Computed values

crystal & space group & method & maximum ρλ over the transport axes [×10⁻¹⁶ Ω m²] \\
\hline
rhombohedral ZnCuSeS & R3m & r²SCAN & 20.8 \\
La2Ru3 & Cmce & r²SCAN & 140 \\